Computed values

[MGGAC] WSnO4 (tungsten tin oxide) (Cmmm): density of states within about 0.4 eV of the Fermi level = 0.453 states/eV per atom
[DFT-r2SCAN] MgCa2F6 (magnesium calcium fluoride) (P-31m), [0001] axis strained uniaxially by -1.5%: energy relative to the unstrained cell = 0.487 meV/atom, uniaxial stress, positive in tension = -0.782 GPa
[HSE06+D3(BJ)] HfSn2S6 (hafnium tin sulfide) (P-3m1): computed band gap = 1.82 eV
[SevenNet-l3i5 (machine-learned potential)] MgRh2PtB (P4/mmm) (remark: without LO-TO splitting): highest zone-center phonon frequency = 599 cm-1
[DFT-r2SCAN] ZnAg2GeSe3S (Cm): mean distance from S to its 4 nearest neighbours = 2.411 Å, mean distance from Se to its 4 nearest neighbours = 2.542 Å
[DFT-PBEsol] monoclinic NbAlO4 (C2/m), uniaxial strain ∥ [010]: +3%, transverse dimensions constant: computed band gap = 3.47 eV
[DFT-r2SCAN] SrPb2Bi (P4/mmm), +0.8% biaxial strain in the (110) plane: volume = 32.2 Å³/atom
[PET-OMAD-S (machine-learned potential)] intermetallic V3Cr (Fm-3m): highest zone-centre vibration of the computed cell = 302.7 cm⁻¹, energy of mixing from V and Cr in the Im-3m structure = -49.48 meV/atom
[DFT-PBEsol] MnTaGaC (manganese tantalum gallium carbide) (P-3m1): density of states within about 0.2 eV of the Fermi level = 0.394 states/eV per atom, spin polarisation near the Fermi level = -18.89 %, shear modulus (Hill average) = 113.9 GPa, Young's modulus (Hill average) = 285.2 GPa, elastic constant C11 = 347.7 GPa, elastic constant C12 = 122.3 GPa
[DFT-PBEsol] BaLu2O4 (barium lutetium oxide) (Fd-3m) (remark: without LO-TO splitting): highest zone-center phonon frequency = 581 cm-1
[DFT-PBEsol] Zn2Sb (zinc antimonide) (P63/mmc): volume = 19.6 Å³/atom
[DFT-r2SCAN] RbBeCl3 (rubidium beryllium chloride) (Cmc21), [001] axis strained uniaxially by +1.6%: static dielectric constant = 5.4
[DFT-PBEsol] Y2CuAl (P4/mmm): formation energy = -0.33 eV/atom
[r2SCAN+SOC] YZrTe (yttrium zirconium telluride) (P4/nmm): density of states within about 0.2 eV of the Fermi level = 0.484 states/eV per atom
[DFT-PBEsol] Ba4Te3O (Pm-3m) (remark: doubtful): mean electronic relative permittivity = 6.173, long-wavelength refractive index (mean over directions) = 2.485
[DFT-HSE06] intermetallic RuNi2Cu (P-6m2), ε_biax = -0.5% in the (11-20) plane: computed band gap = 0.00 eV
[DFT-PBEsol] ordered ZnS0.4Se0.6 (Imm2): lowest optical phonon at the zone centre (negative if imaginary) = 54.64 cm⁻¹
[r2SCAN+D3(BJ)-ATM] RaHfO3 (Pm-3m): mean electron effective mass = 0.51 m_e
[Hartree-Fock+SOC] Zn2GaBiO6 (zinc gallium bismuth oxide) (R3): computed smallest direct gap = 11.09 eV
[DFT (LDA)] ZnCd3Te4 (P3m1): mean electron effective mass = 0.07 m_e
[DFT-r2SCAN] intermetallic MgPd5 (P-62m): lowest optical phonon at the zone centre (negative if imaginary) = 96.31 cm⁻¹
[TASK] NaCl-type GaSb: density of states within about 0.2 eV of the Fermi level = 0.496 states/eV per atom, mean Fermi velocity = 12.15 10⁵ m/s
[PET-MAD-S 1.6+D3(BJ) (machine-learned potential)] LiNbIrTl (F-43m): longitudinal speed of sound in a polycrystal = 4.206 km/s, transverse speed of sound in a polycrystal = 1.819 km/s, elastic Debye temperature = 242.4 K
[DFT-PBEsol] BeCd2O3 (beryllium cadmium oxide) (Imm2), at the lattice parameters of BeMg2O3 (remark: doubtful): static dielectric constant = 9.2